Au (Fm-3m), W<sub>Au</sub> by PBEsol (remark: it's magnetic in only some functionals) → local magnetic moment of the W defect atom along the cell's 0.00 μB